DFT results

compound & symmetry & theory & cell volume per atom [Å³ per atom] \\
\hline
Ta$_2$Re & I4/mmm, No. 139 & DFT-PBE & 17.0 \\